We ran optPBE-vdW on PbTe2Zn [I-42d] and found that its effective mass of electrons is 0.46 m0.
We ran GAM on O2Se [Pmc21] ((010) in-plane biaxial strain of +2%, no out-of-plane cell relaxation) and found that its effective mass of electrons is 1.30 m0.
When BeCd5Te6 [P3m1] ((11-20) in-plane biaxial strain of -1.2%) is calculated with r2SCAN meta-GGA, the effective mass of electrons is 0.12 m0.
We ran vdW-DF-C09 on Mg3Hg2STe4 [R3m] and found that its effective mass of electrons is 0.07 m0.
When delta-O5PV (-1% uniaxial deformation along [001]) is calculated with r2SCAN meta-GGA, the effective mass of electrons is 2.86 m0.
When Al5P2BiSb2 [R3m] is calculated with r2SCAN meta-GGA (remark: doubtful), the effective mass of electrons is 0.24 m0.
When LiNbO3-type MgO3Ti (+2.25% uniaxial deformation along [1-100]) is calculated with DFT-LDA (remark: doubtful), the effective mass of electrons is 1.90 m0.
We ran r2SCAN+rVV10 on Br4Cd2I4PbSn [P-1] ((100) in-plane biaxial strain of +1.5%) and found that its effective mass of electrons is 0.37 m0.
Measurements on unstrained CdS (wurtzite, P63mc) find an electron mass of 0.21 m_e (300 K). We ran HSE06 hybrid DFT on wurtzite CdS [P63mc] (+0.5% uniaxial deformation along [1-100]) and found that its effective mass of electrons is 0.17 m0.
When LiLa2FeO6 [R-3] (-1.5% uniaxial strain along [0001]) is calculated with PBEsol+SOC (remark: not the ground state), the effective mass of electrons is 1.11 m0.
We ran GGA-PBEsol on GeSe3Tl2 [P-1] ((001) in-plane biaxial strain of -0.75%) and found that its effective mass of electrons is 0.29 m0.
As measured, O3W (P21/c) has an electron mass of 0.9 m_e (298 K, approximate value). When O3W [P-421m] is calculated with optB88-vdW (remark: doubtful), the effective mass of electrons is 0.35 m0.
When SiBr4 [C2/c] (at 8 GPa) is calculated with HSE06+D3, the effective mass of electrons is 1.26 m0.
We ran HSE06 hybrid DFT on ordered TiFeRhGa0.5Al0.5 [P-4m2] (remark: doubtful) and found that its effective mass of electrons is 0.54 m0.
We ran r2SCAN+rVV10 on CdPb4Se3Te2 [R-3m] and found that its effective mass of electrons is 0.19 m0.
We ran r2SCAN meta-GGA on Ag2TiS3 [Cmc21] and found that its effective mass of electrons is 0.93 m0.
We ran GGA-PBEsol on Bi2O9Si3 [P63/m] ((10-10) in-plane biaxial strain of +1.5%) and found that its effective mass of electrons is 0.79 m0.
When CaSrO4 [C2/m] (at 12 GPa) is calculated with HSE06 hybrid DFT, the effective mass of electrons is 0.60 m0.
When LaSeH [P-6m2] is calculated with GGA-PBEsol, the effective mass of electrons is 0.32 m0.
When Al2LaLuO6 [R32] is calculated with GGA-PBEsol, the effective mass of electrons is 1.60 m0.
When CH6BF4N3 [R3m] (under an applied pressure of 4 GPa) is calculated with HSE06+D3, the effective mass of electrons is 1.93 m0.
We ran SOGGA on AlGaO3 [C2/c] ((001) in-plane biaxial strain of +0.8%) and found that its effective mass of electrons is 0.32 m0.
We ran rev-vdW-DF2 on H3O4P [Cm] (under an applied pressure of 2 GPa) and found that its effective mass of electrons is 0.49 m0.
We ran GGA-PBEsol on Mn2O7P2 [P21/c] (remark: doubtful) and found that its effective mass of electrons is 2.89 m0.